DFT results

Within hybrid DFT (HSE06), a vacancy of O in monoclinic ZrO2 (space group P21/c) (charge -1, spin 1/2, on the O site with 4 Zr at a mean 2.21 Å, about C1 symmetry) is found to have a total spin population on the O atoms of 0.27 electrons and a total spin population on the Zr atoms of 0.73 electrons.